Calculated properties

When polar orthorhombic (Pca21) HfO2 with Ba on 6.25% of the cation sites and compensating vacancies on 3.12% of the O sites ((111) film at +2% biaxial strain, one quasi-random Hf30Ba2O62 cell, single domain, axis 1 the long one and 3 along the polarization as counted from fluorite) is calculated with DFT (r2SCAN) (remark: not checked against measurements; the polar phase is strongly distorted; functionals disagree widely), the piezoelectric constant e33 is -2.66 C/m².
When polar orthorhombic (Pca21) Hf0.75Zr0.25O2 with Ca on 6.25% of the cation sites and compensating vacancies on 3.12% of the O sites (stress-free, one quasi-random Hf23Zr7Ca2O62 cell, single domain, axis 1 the long one and 3 along the polarization as counted from fluorite) is calculated with r2SCAN+rVV10 (remark: not checked against measurements), the piezoelectric constant e33 is -1.22 C/m², the piezoelectric constant e31 is -1.01 C/m², the piezoelectric constant e32 is -1.48 C/m², the piezoelectric constant e15 is -0.15 C/m² and the piezoelectric constant e24 is 0.57 C/m².